DFT results

CaIrPb2 [Cmcm, No. 63], ε_biax = +2% in the (001) plane
functional: r²SCAN+rVV10
DOS within ~0.2 eV of E_F: 0.469 states/eV per atom
E(ε) − E(0): 4.036 meV atom⁻¹
mean in-plane stress σ_∥ (positive = tensile): 1.389 GPa

ScIr2Al [Fm-3m, No. 225], with the lattice vectors of ScIr2Cd
functional: PBEsol
DOS within ~0.2 eV of E_F: 0.109 states/eV per atom
polycrystalline shear modulus in the Voigt-Reuss-Hill approximation: 83.23 GPa
polycrystalline Young's modulus (Hill): 207.7 GPa
C11: 243.8 GPa
C12: 83.57 GPa
C44: 85.38 GPa

InZnBi [Cm, No. 8]
functional: HSE06
DOS within ~0.2 eV of E_F: 0.367 states/eV per atom

Y2Fe2In [Cmmm, No. 65], ε_biax = -0.8% in the (010) plane
functional: r²SCAN+rVV10
DOS within ~0.2 eV of E_F: 0.800 states/eV per atom
E(ε) − E(0): 1.260 meV atom⁻¹
mean in-plane stress σ_∥ (positive = tensile): -1.243 GPa

V5Te4 [I4/m, No. 87], +1.5% shear, axes [001] and [110]
functional: PBEsol
DOS within ~0.2 eV of E_F: 0.680 states/eV per atom
spin polarization near the Fermi level: -5.61 %
maximum local spin moment: 0.107 μB
E(ε) − E(0): 0.596 meV atom⁻¹
τ: 0.655 GPa

V3B4 [Immm, No. 71], +3% shear, axes [001] and [010]
functional: PBEsol
DOS within ~0.2 eV of E_F: 0.406 states/eV per atom
E(ε) − E(0): 5.656 meV atom⁻¹
τ: 7.219 GPa

Ca5Ga4Sn [P4/mmm]
functional: HISS+SOC
DOS within ~0.2 eV of E_F: 0.324 states/eV per atom

Cu7Si2 [P-3m1, No. 164], pressure: 3 GPa
functional: HSE06
DOS within ~0.2 eV of E_F: 0.179 states/eV per atom

Mn2FeCoN4 [I-4, No. 82]
functional: HSE06
DOS within ~0.2 eV of E_F: 0.428 states/eV per atom

RuCu2 [Cmcm, No. 63]
functional: PBEsol
DOS within ~0.2 eV of E_F: 1.000 states/eV per atom
polycrystalline shear modulus in the Voigt-Reuss-Hill approximation: 62.32 GPa
polycrystalline Young's modulus (Hill): 169.8 GPa
Hill-averaged Poisson ratio: 0.362
longitudinal sound speed in the polycrystalline material: 5.288 km s⁻¹
v_t (polycrystal): 2.457 km s⁻¹

Mn3CoPd2 [P4/mmm, No. 123]
functional: WC
DOS within ~0.2 eV of E_F: 0.609 states/eV per atom
spin polarization near the Fermi level: 11.57 %
maximum local spin moment: 3.768 μB

Ti2SnN [P6_3/mmc, No. 194], ε_biax = -1% in the (0001) plane
functional: r2SCAN
DOS within ~0.2 eV of E_F: 0.721 states/eV per atom
E(ε) − E(0): 0.024 meV atom⁻¹
mean in-plane stress σ_∥ (positive = tensile): -0.183 GPa

TiRu3 [Pm-3m]
functional: HISS
DOS within ~0.2 eV of E_F: 0.806 states/eV per atom
mean Fermi velocity ⟨v_F⟩: 6.266 10⁵ m/s
polycrystalline Young's modulus (Hill): 332.2 GPa
C11: 408.4 GPa
C12: 242.7 GPa
C44: 167.8 GPa

orthorhombic iridium monosilicide
functional: BLYP
DOS within ~0.2 eV of E_F: 0.440 states/eV per atom

CV2 [P-3m1, No. 164], uniaxial strain ε = +2.4% along [0001]
functional: PBEsol
DOS within ~0.2 eV of E_F: 0.504 states/eV per atom
mean Fermi velocity ⟨v_F⟩: 2.076 10⁵ m/s
E(ε) − E(0): 7.811 meV atom⁻¹
axial stress under uniaxial loading (tensile positive): 9.800 GPa

WNi7 [P-6m2, No. 187]
functional: PBEsol
DOS within ~0.2 eV of E_F: 0.982 states/eV per atom

Ca2Pt2Al [Immm, No. 71], uniaxial strain ε = +1.5% along [001]
functional: MN15-L
DOS within ~0.2 eV of E_F: 0.416 states/eV per atom

MgHfZn [P4/nmm, No. 129]
functional: HSE06
DOS within ~0.2 eV of E_F: 0.460 states/eV per atom

SmAg2Zn [C2/c, No. 15]
functional: r2SCAN
DOS within ~0.2 eV of E_F: 1.047 states/eV per atom
spin polarization near the Fermi level: 59.40 %
maximum local spin moment: 5.646 μB

SrY3Mg4 [P4/mmm, No. 123], with the lattice vectors of SrCa3Mg4
functional: r2SCAN
DOS within ~0.2 eV of E_F: 1.042 states/eV per atom
polycrystalline shear modulus in the Voigt-Reuss-Hill approximation: 18.49 GPa
polycrystalline Young's modulus (Hill): 44.72 GPa
C11: 60.34 GPa
C12: -2.71 GPa
C13: 19.69 GPa

molybdenum diarsenide [Cmc2_1, No. 36], ε_biax = +2% in the (001) plane
functional: r²SCAN-L
DOS within ~0.2 eV of E_F: 0.217 states/eV per atom
E(ε) − E(0): 11.60 meV atom⁻¹
mean in-plane stress σ_∥ (positive = tensile): 5.232 GPa

La2InO2 [I4/mmm, No. 139], ε_biax = -0.8% in the (001) plane
functional: HSEsol
DOS within ~0.2 eV of E_F: 0.544 states/eV per atom
E(ε) − E(0): 0.939 meV atom⁻¹
mean in-plane stress σ_∥ (positive = tensile): -0.938 GPa

Y2Ag [P-62m], at 2 GPa
functional: LAK
DOS within ~0.2 eV of E_F: 0.612 states/eV per atom

lithium hexafluoromolybdate(IV) [P312, No. 149], ε_biax = -1.5% in the (0001) plane
functional: WC
DOS within ~0.2 eV of E_F: 0.860 states/eV per atom
spin polarization near the Fermi level: 100 %
maximum local spin moment: 1.554 μB
E(ε) − E(0): 1.413 meV atom⁻¹
mean in-plane stress σ_∥ (positive = tensile): -1.339 GPa

FePt2Ga [I4/mmm], +2% uniaxial strain along [001]
functional: optB88-vdW
DOS within ~0.2 eV of E_F: 0.694 states/eV per atom
mean Fermi velocity ⟨v_F⟩: 3.434 10⁵ m/s
spin polarization near the Fermi level: -62.44 %
maximum local spin moment: 2.958 μB

Ni3AgSn3 [Cm]
functional: AM05
DOS within ~0.2 eV of E_F: 0.527 states/eV per atom

Ba2ZnMg [Imm2], on the lattice of Ba2ZnAl
functional: r2SCAN
remark: doubtful
DOS within ~0.2 eV of E_F: 0.940 states/eV per atom

HfZrTaSe6 [P3m1, No. 156]
functional: r2SCAN
DOS within ~0.2 eV of E_F: 0.291 states/eV per atom

Y2Ag2Cd3 [C2/m]
functional: HSE06
DOS within ~0.2 eV of E_F: 0.544 states/eV per atom

Ni3Sb4 [C2/m, No. 12]
functional: PBEsol
DOS within ~0.2 eV of E_F: 0.482 states/eV per atom

FeRh2Ga [P4/mmm, No. 123]
functional: PBEsol
DOS within ~0.2 eV of E_F: 0.740 states/eV per atom
mean Fermi velocity ⟨v_F⟩: 2.729 10⁵ m/s
spin polarization near the Fermi level: -74.57 %
polycrystalline shear modulus in the Voigt-Reuss-Hill approximation: 71.99 GPa
polycrystalline Young's modulus (Hill): 194.7 GPa
C11: 253.7 GPa

UCoSn5 [P4/mmm, No. 123]
functional: LDA
DOS within ~0.2 eV of E_F: 1.540 states/eV per atom
spin polarization near the Fermi level: 46.14 %
maximum local spin moment: 1.776 μB